{"formula": "N on Si's site near the interface of HfO2/SiO2 on Si0.75Ge0.25(001) strained to Si", "case": "2.7 Å into the Si0.75Ge0.25 from interface 1, the upper (001) face of Si0.75Ge0.25 against SiO2", "xc": "HISS", "remark": "one site in one model; shallow levels aren't counted", "thermodynamically stable charge state for EF at the Si0.75Ge0.25 valence band maximum [e]": 0.00, "stable charge state for the Fermi level at the Si0.75Ge0.25 conduction band minimum [e]": -1}
{"formula": "interstitial H at the interface between SiO2 and Si0.75Ge0.25(001) strained to the Si lattice", "case": "5.6 Å into the amorphous SiO2 from interface 1, bonded to 1 O at charge +1, bonded to 1 Si at charge -1", "xc": "TASK", "remark": "one site in one model; shallow levels aren't counted; its depth differs with its charge", "thermodynamically stable charge state for EF at the Si0.75Ge0.25 valence band maximum [e]": 1, "stable charge state for the Fermi level at the Si0.75Ge0.25 conduction band minimum [e]": -1}